Simulation summary

transition-state theory on rev-vdW-DF2//r2SCAN+rVV10 run on bare TiN(100) surface, reaction MoO2Cl2 → MoO2Cl* + Cl* at a full inhibitor layer of hexafluoroacetylacetone (enol) (bound by Hhfac → C5HO2F6* + ½ H2; 2.8 per nm²), in-plane cell area 1.78 nm², pressure of the gas 10 Pa (remark: not checked against measurements; an unconfirmed saddle; its electronic state is in doubt; with estimated vibrations) finished: Arrhenius activation energy of the reaction from the adsorbed state at 400 °C = 1.02 eV, decadic logarithm of the rate coefficient in s⁻¹ for reaction out of the adsorbed state at 400 °C = 2.9, log10(forward TOF / s⁻¹) at 400 °C, without the back reaction = -8.3
transition-state theory on r2SCAN+rVV10 run on bare Ru(0001), reaction Ru(EtCp)2 → C14H17Ru* + H* (by C-H scission; Ru(EtCp)2 = bis(ethylcyclopentadienyl)ruthenium) at a full inhibitor layer of 3-hexyne (bound by hexyne → C6H9* + ½ H2; 3.2 per nm²), less one molecule per cell,, 1.57 nm² cell, gas at 10 Pa (remark: not checked against measurements; with estimated vibrations) finished: Arrhenius activation energy of the reaction from the adsorbed state at 250 °C = 0.56 eV, log10(A / s⁻¹) for the reaction from the adsorbed state at 250 °C = 12.8, decadic logarithm of the rate coefficient in s⁻¹ for reaction out of the adsorbed state at 250 °C = 7.4, log kb (base 10, backward reaction, s⁻¹) at 250 °C = 7.8, log10 of the reaction probability at 250 °C = -4.6
transition-state theory on optB88-vdW//r2SCAN+rVV10 run on hydroxylated m-ZrO2(-111), bridging OH coverage 4.5 nm⁻², reaction C6H11O* + H2 → C6H12O + H* at a full inhibitor layer of 3-hexyne (bound by hexyne + H* → C6H11*; 3.0 per nm²), in-plane cell area 1.33 nm², pressure of the gas 10 Pa (remark: r2SCAN+rVV10 missed its lab check on layers' densities and losses; a higher saddle may lie on the way) finished: Arrhenius activation energy of the reaction from the adsorbed state at 250 °C = 1.27 eV, decadic logarithm of the rate coefficient in s⁻¹ for reaction out of the adsorbed state at 250 °C = -0.8, log kb (base 10, backward reaction, s⁻¹) at 250 °C = 12.5, log10 of the reaction probability at 250 °C = -18.6
transition-state theory on rev-vdW-DF2//r2SCAN+rVV10 run on clean (110) facet of W, reaction Hf(NEtMe)4 → C12H31HfN4* + H* (by C-H scission; Hf(NEtMe)4 = tetrakis(ethylmethylamido)hafnium) at a full inhibitor layer of acetylacetone (enol) (bound by Hacac → C5H7O2* + ½ H2; 2.7 per nm²), less one molecule per cell,, in-plane cell area 1.48 nm², pressure of the gas 10 Pa (remark: not checked against measurements; an unconfirmed saddle; with estimated vibrations) finished: Arrhenius activation energy of the reaction from the adsorbed state at 250 °C = 0.46 eV, decadic logarithm of the rate coefficient in s⁻¹ for reaction out of the adsorbed state at 250 °C = 5.0, log10 of the reaction probability at 250 °C = -7.8
transition-state theory on HSE06-D3(BJ)//r2SCAN+rVV10 run on Cu2O(100) with 5.6 bridging OH/nm² (model of native copper oxide), reaction O-H* + WCl5 → O-WCl4* + HCl, in-plane cell area 1.43 nm², pressure of the gas 10 Pa (remark: r2SCAN+rVV10 missed its lab check on sticking probabilities; a lower, reacted state exists; an electron probably moves on adsorption; includes a rearrangement of the surface; its electronic state is in doubt; with estimated vibrations) finished: Arrhenius activation energy of the reaction from the adsorbed state at 250 °C = 0.46 eV, decadic logarithm of the rate coefficient in s⁻¹ for reaction out of the adsorbed state at 250 °C = 9.0
transition-state theory on optB88-vdW//r2SCAN+rVV10 run on amorphous WO3 with 4.1 OH/nm² (model of the native oxide on W), reaction O-H* + MoO2Cl2 → O-MoO2Cl* + HCl at a full inhibitor layer of bis(dimethylamino)dimethylsilane (bound by SiMe2(NMe2)2 + 2 H* → SiC4H13N* + C2H7N; 2.0 per nm²), less one molecule per cell,, in-plane cell area 1.46 nm², pressure of the gas 10 Pa (remark: not checked against measurements; from a constrained structure, not a true saddle; one patch of a glass that a learned potential made; with estimated vibrations) finished: Arrhenius activation energy of the reaction from the adsorbed state at 400 °C = 0.49 eV, decadic logarithm of the rate coefficient in s⁻¹ for reaction out of the adsorbed state at 400 °C = 9.5, log kb (base 10, backward reaction, s⁻¹) at 400 °C = 10.1, log10 of the reaction probability at 400 °C = 0.0
transition-state theory on optB88-vdW//r2SCAN+rVV10 run on clean (110) facet of Mo, reaction MoO2Br2 → MoO2Br* + Br* at a full inhibitor layer of acetic acid (bound by AcOH → C2H3O* + O* + ½ H2; 3.9 per nm²), in-plane cell area 1.54 nm², pressure of the gas 10 Pa (remark: not checked against measurements; an unconfirmed saddle; with estimated vibrations) finished: Arrhenius activation energy of the reaction from the adsorbed state at 400 °C = 0.16 eV, decadic logarithm of the rate coefficient in s⁻¹ for reaction out of the adsorbed state at 400 °C = 12.0, log kb (base 10, backward reaction, s⁻¹) at 400 °C = 11.0, log10(forward TOF / s⁻¹) at 400 °C, without the back reaction = 4.1
transition-state theory on r2SCAN+rVV10 run on bare amorphous Al2O3, reaction SiMe3(NMe2) → SiMe3* + NMe2* (SiMe3(NMe2) = (dimethylamino)trimethylsilane), 1.11 nm² cell, gas at 10 Pa (remark: this method missed its lab check on sticking probabilities; one patch of a glass that a learned potential made) finished: Arrhenius activation energy of the reaction from the adsorbed state at 250 °C = 0.40 eV, log10(A / s⁻¹) for the reaction from the adsorbed state at 250 °C = 12.1, decadic logarithm of the rate coefficient in s⁻¹ for reaction out of the adsorbed state at 250 °C = 8.3, log kb (base 10, backward reaction, s⁻¹) at 250 °C = 4.7, log10(forward TOF / s⁻¹) at 250 °C, without the back reaction = 4.3
transition-state theory on optB88-vdW//r2SCAN+rVV10 run on amorphous Si3N4 surface with 4.3 NH2 nm⁻² and 4.3 NH nm⁻², reaction N-H* + Si2H6 → N-SiH2(SiH3)* + H2, in-plane cell area 1.16 nm², pressure of the gas 10 Pa (remark: r2SCAN+rVV10 missed its lab check on sticking probabilities; a lower path may exist; its edge-sharing tetrahedra may be unusually reactive; one patch of a glass that a learned potential made; the slab has a lower form) finished: Arrhenius activation energy of the reaction from the adsorbed state at 250 °C = 1.32 eV, decadic logarithm of the rate coefficient in s⁻¹ for reaction out of the adsorbed state at 250 °C = -1.2, log kb (base 10, backward reaction, s⁻¹) at 250 °C = -6.4, log10 of the reaction probability at 250 °C = -12.4
transition-state theory on HSE06-D3(BJ)//r2SCAN+rVV10 run on Si(100)-(2×1) with H-Si-Si-H surface dimers (one H per dimer atom), reaction Si-H* + HfCpCl3 → Si-Cl* + HfH(C5H5)Cl2 (HfCpCl3 = trichloro(cyclopentadienyl)hafnium), in-plane cell area 1.18 nm², pressure of the gas 10 Pa (remark: r2SCAN+rVV10 missed its lab check on sticking probabilities) finished: Arrhenius activation energy of the reaction from the adsorbed state at 250 °C = 1.11 eV, decadic logarithm of the rate coefficient in s⁻¹ for reaction out of the adsorbed state at 250 °C = 1.2, log kb (base 10, backward reaction, s⁻¹) at 250 °C = 9.3, log10 of the reaction probability at 250 °C = -10.9
transition-state theory on r2SCAN+rVV10 run on clean (111) facet of Cu, reaction HfCp(NMe2)3 → C11H22HfN3* + H* (by C-H scission; HfCp(NMe2)3 = (cyclopentadienyl)tris(dimethylamido)hafnium) at a full inhibitor layer of benzotriazole (bound by benzotriazole → C6H4N3* + ½ H2; 4.7 per nm²), less one molecule per cell,, in-plane cell area 1.48 nm², pressure of the gas 10 Pa (remark: not checked against measurements; the inhibitors move aside, over an unknown barrier; with estimated vibrations) finished: Arrhenius activation energy of the reaction from the adsorbed state at 250 °C = 2.13 eV, log10(A / s⁻¹) for the reaction from the adsorbed state at 250 °C = 12.7, decadic logarithm of the rate coefficient in s⁻¹ for reaction out of the adsorbed state at 250 °C = -7.8, log10 of the reaction probability at 250 °C = -19.9
transition-state theory on optB88-vdW//r2SCAN+rVV10 run on non-crystalline TiO2 with 4.1 surface OH groups per square nanometer, reaction O-[C3H9Si]* + MoCl5 → O-MoCl4* + [C3H9Si]Cl at a full inhibitor layer of (dimethylamino)trimethylsilane (bound by SiMe3(NMe2) + H* → SiC3H9* + C2H7N; 3.4 per nm²), in-plane cell area 1.46 nm², pressure of the gas 10 Pa (remark: not checked against measurements; a surface atom is drawn up, over an unknown barrier; an unconfirmed saddle; one patch of a glass that a learned potential made; other bonds change too; with estimated vibrations) finished: Arrhenius activation energy of the reaction from the adsorbed state at 400 °C = 0.95 eV, decadic logarithm of the rate coefficient in s⁻¹ for reaction out of the adsorbed state at 400 °C = 4.4, log kb (base 10, backward reaction, s⁻¹) at 400 °C = 7.8, log10 of the reaction probability at 400 °C = -7.9
transition-state theory on HSE06-D3(BJ)//r2SCAN+rVV10 run on amorphous Si2N2O with surface coverages of 1.7 nm⁻² for NH2, 3.4 nm⁻² for OH and 3.4 nm⁻² for NH, reaction PH2(tBu) → C4H10P* + H* (by P-H scission, with the H going to the surface's N or O, opening one of the surface's Si-N bonds; PH2(tBu) = (tert-butyl)phosphine), in-plane cell area 1.18 nm², pressure of the gas 10 Pa (remark: r2SCAN+rVV10 missed its lab check on sticking probabilities; its edge-sharing tetrahedra may be unusually reactive; one patch of a glass that a learned potential made; the slab has a lower form) finished: Arrhenius activation energy of the reaction from the adsorbed state at 250 °C = 1.72 eV, decadic logarithm of the rate coefficient in s⁻¹ for reaction out of the adsorbed state at 250 °C = -5.1, log kb (base 10, backward reaction, s⁻¹) at 250 °C = -2.9, log10(forward TOF / s⁻¹) at 250 °C, without the back reaction = -11.8
transition-state theory on HSE06-D3(BJ)//r2SCAN+rVV10 run on non-crystalline Ta2O5 with 4.7 surface OH groups per square nanometer, reaction O-H* + MoO2Cl2 → O-MoO2Cl* + HCl at a full inhibitor layer of bis(dimethylamino)dimethylsilane (bound by SiMe2(NMe2)2 + H* → SiC4H12N* + C2H7N; 3.1 per nm²), in-plane cell area 1.27 nm², pressure of the gas 10 Pa (remark: not checked against measurements; an unconfirmed saddle; one patch of a glass that a learned potential made; the slab has a lower form; with estimated vibrations) finished: Arrhenius activation energy of the reaction from the adsorbed state at 400 °C = 1.36 eV, decadic logarithm of the rate coefficient in s⁻¹ for reaction out of the adsorbed state at 400 °C = 3.1, log kb (base 10, backward reaction, s⁻¹) at 400 °C = 12.8, log10 of the reaction probability at 400 °C = -8.3
transition-state theory on optB88-vdW//r2SCAN+rVV10 run on clean (0001) facet of Co, reaction MoO2Cl2 → MoOCl2* + O* at a full inhibitor layer of acetylacetone (enol) (bound by Hacac → C5H7O2* + ½ H2; 2.7 per nm²), in-plane cell area 1.47 nm², pressure of the gas 10 Pa (remark: not checked against measurements; from a constrained structure, not a true saddle; the adsorbed precursor is ionized, so this holds only at about one per cell; the inhibitors move aside, over an unknown barrier; the top may be a constrained point on the way into the layer; with estimated vibrations) finished: Arrhenius activation energy of the reaction from the adsorbed state at 400 °C = 0.93 eV, decadic logarithm of the rate coefficient in s⁻¹ for reaction out of the adsorbed state at 400 °C = 5.8, log10(forward TOF / s⁻¹) at 400 °C, without the back reaction = -3.0
transition-state theory on optB88-vdW//r2SCAN+rVV10 run on clean (111) facet of Pt, reaction HfCl4 → HfCl3* + Cl* at a full inhibitor layer of (dimethylamino)trimethylsilane (bound by SiMe3(NMe2) → SiC5H14N* + ½ H2; 1.8 per nm²), in-plane cell area 1.67 nm², pressure of the gas 10 Pa (remark: not checked against measurements; from a constrained structure, not a true saddle; the inhibitors move aside, over an unknown barrier; the top may be a constrained point on the way into the layer; with estimated vibrations) finished: Arrhenius activation energy of the reaction from the adsorbed state at 250 °C = 0.34 eV, decadic logarithm of the rate coefficient in s⁻¹ for reaction out of the adsorbed state at 250 °C = 8.7, log kb (base 10, backward reaction, s⁻¹) at 250 °C = 4.6, log10(forward TOF / s⁻¹) at 250 °C, without the back reaction = 1.0
transition-state theory on optB88-vdW//r2SCAN+rVV10 run on amorphous HfO2 with 6.7 OH per nm², reaction [C6H6N]* + HfCp2Cl2 → Cl* + [C6H6N]Hf(C5H5)2Cl (HfCp2Cl2 = dichlorobis(cyclopentadienyl)hafnium) at a full inhibitor layer of aniline (bound by aniline + OH* → C6H6N* + H2O; 4.2 per nm²), less one molecule per cell,, 1.19 nm² cell, gas at 10 Pa (remark: not checked against measurements; from a constrained structure, not a true saddle; one patch of a glass that a learned potential made; with estimated vibrations) finished: Arrhenius activation energy of the reaction from the adsorbed state at 250 °C = 1.99 eV, decadic logarithm of the rate coefficient in s⁻¹ for reaction out of the adsorbed state at 250 °C = -5.7, log kb (base 10, backward reaction, s⁻¹) at 250 °C = -6.4, log10 of the reaction probability at 250 °C = -13.8
transition-state theory on rev-vdW-DF2//r2SCAN+rVV10 run on methylated amorphous SiO2 (a model of SiOCH), with 2.8 Si-CH3 and 1.4 OH per nm², reaction O-H* + MoO2Cl2 → O-MoO2Cl* + HCl at a full inhibitor layer of bis(dimethylamino)dimethylsilane (bound by SiMe2(NMe2)2 + H* → SiC4H12N* + C2H7N; 0.7 per nm²), 1.45 nm² cell, gas at 10 Pa (remark: not checked against measurements; one patch of a glass that a learned potential made; the slab may have a lower form; with estimated vibrations) finished: Arrhenius activation energy of the reaction from the adsorbed state at 400 °C = 1.01 eV, decadic logarithm of the rate coefficient in s⁻¹ for reaction out of the adsorbed state at 400 °C = 5.0, log kb (base 10, backward reaction, s⁻¹) at 400 °C = 8.6, Arrhenius desorption energy E_des of the gaseous product, T = 400 °C = 0.24 eV, log10 k_des (k_des in s⁻¹) for the gaseous product at 400 °C = 13.1, log10 of the reaction probability at 400 °C = -9.3
transition-state theory on rev-vdW-DF2//r2SCAN+rVV10 run on non-crystalline InGaZnO4 with 6.9 surface OH groups per square nanometer, reaction O-H* + HfCl4 → O-HfCl3* + HCl at a full inhibitor layer of butanethiol (bound by BuSH + OH* → C4H9S* + H2O; 5.2 per nm²), less one molecule per cell,, in-plane cell area 1.16 nm², pressure of the gas 10 Pa (remark: not checked against measurements; from a constrained structure, not a true saddle; one patch of a glass that a learned potential made; the slab has a lower form; the true top may be higher; with estimated vibrations) finished: Arrhenius activation energy of the reaction from the adsorbed state at 250 °C = 0.65 eV, decadic logarithm of the rate coefficient in s⁻¹ for reaction out of the adsorbed state at 250 °C = 6.8, log10 of the reaction probability at 250 °C = -5.9
transition-state theory on HSE06-D3(BJ)//r2SCAN+rVV10 run on a-MoO3 surface (4.1 OH nm⁻²) representing the native oxide of molybdenum, reaction O-H* + MoCl5 → O-MoCl4* + HCl at a full inhibitor layer of 3-hexyne (bound by hexyne + H* → C6H11*; 2.7 per nm²), less one molecule per cell,, in-plane cell area 1.46 nm², pressure of the gas 10 Pa (remark: not checked against measurements; from a constrained structure, not a true saddle; one patch of a glass that a learned potential made; the constraint may raise the top; the products lie above the transition state; with estimated vibrations) finished: Arrhenius activation energy of the reaction from the adsorbed state at 400 °C = 0.67 eV, decadic logarithm of the rate coefficient in s⁻¹ for reaction out of the adsorbed state at 400 °C = 9.7, log10 of the reaction probability at 400 °C = -5.6